Within r2SCAN+rVV10, K2Nb3Cl9 (C2/m, #12) is found to have a formation enthalpy of -1.83 eV atom⁻¹. Within r²SCAN, a (114) slab of Sr2Pt4Si2As (I-4m2, #119) is found to have a surface energy per unit area of 0.79 J/m². LiUO3 (R3c) was studied in r²SCAN, where its magnetic moment per atom equals 0.00 μ_B/atom. In experiments on CoTiO3 (R-3), the formation enthalpy is -2.528 eV/atom (298 K). ilmenite-type CoTiO3 was studied in r2SCAN+U, where its formation enthalpy equals -2.51 eV atom⁻¹. A (100) slab of Ba3Nb4O12 (Im-3m, #229) was studied in r²SCAN, where its surface energy per unit area equals 1.05 J/m². Within r2SCAN+rVV10, a (100) slab of TbAgSe2 (I4_1md, #109) (atoms: as cut, against: GaAs) (remark: 4f levels left out) is found to have a semilocal ionization energy of 3.83 eV and an E_vac − E_CBM (semilocal DFT) of 2.87 eV. Within r²SCAN, CrRh4Pt4 (I4/mmm, #139) is found to have a V/N of 14.3 Å^3/atom. Within r²SCAN, a neutral Hf monovacancy (V_Hf) in HfRh6Al5 (Cmmm, #65) is found to have a total magnetic moment difference (cell with one vacancy minus perfect cell) of 0.00 μ_B. Within r²SCAN, LiGd2RuO6 (P2_1/c, #14) is found to have a V/N of 11.5 Å^3/atom. A (101) slab of FeZn (P4/mmm, #123) was studied in r²SCAN, where its E_ad of O using r²SCAN equals -0.561 eV. MgTi4N5 (Immm, #71) was studied in r²SCAN, where its E_ad of H using r²SCAN equals 0.25 eV. Within the study of a defect (r2SCAN, against HSE06's band edges, with one trapped carrier's self-interaction removed), a Sn atom occupying a vanadium lattice site (Sn_V) in scheelite ScVO4 is found to have an E_form (mid-gap Fermi level, growth conditions favoring the defect) of 1.41 eV. ZrMo2O8 (P2_13, #198) was studied in r²SCAN, where its r2SCAN electronic dielectric constant equals 3.56. Within r2SCAN+rVV10, a (001) slab of CaB2C2 (I4/mcm, #140) is found to have a workfunction of 1.72 eV. In2SnTe (Cmcm, #63) was studied in r2SCAN+rVV10, where its magnetic moment per atom equals 0.00 μ_B/atom. Within r²SCAN, Ce2Ga3Sn3 (Pmmm, #47) is found to have a modulus of rigidity of 37 GPa and an elastic modulus of 92 GPa. Cd2SiO4 (Pnma, #62) was studied in HSE06, where its HSE06 conduction-band complexity factor equals 1, its minimum eigenvalue of the electron effective mass tensor at the HSE06 level equals 0.35 m0, its HSE06 electron effective mass along the heaviest direction equals 0.41 m0, its minimum same-k energy spacing from the lowest conduction band to the next near the conduction band minimum in HSE06 equals 1.5 eV, its assured HSE06 conduction-band complexity factor equals 1 and its assured electron density-of-states effective mass (HSE06) equals 0.38 m0. Within r²SCAN, interstitial C in Zr2AlN (P63/mmc) is found to have a binding energy of an extra carbon atom to the host lattice of -0.64 eV, a V(host + one C atom) − V(host) of 5.2 Å3 and a ΔM_tot of the cell on adding one C atom of 0.00 μ_B. A (151) slab of LaSn2 (Cmmm, #65) was studied in r²SCAN, where its molecular NH3 adsorption energy (DFT, r2SCAN) equals -0.88 eV. A (100) slab of Ag2HgSnTe2Se2 (C2, #5) was studied in r2SCAN+rVV10, where its surface energy per unit area equals 0.30 J/m². Within r²SCAN, Ga4TiO8 (C2/m, #12) is found to have a V/N of 11.2 Å^3/atom. Within r²SCAN, a (010) slab of Ca2Ga2O5 (Ima2, #46) (remark: on (010), next to Ga and O) is found to have a DFT-r2SCAN energy of side-by-side H2 dissociation products of -1.08 eV. A (110) slab of Y3CdO (Pm-3m, #221) was studied in r2SCAN+rVV10, where its workfunction equals 2.88 eV. Within HSE06, Cs2NbF6 (P-3m1, #164) is found to have a theoretical band gap of 2.39 eV.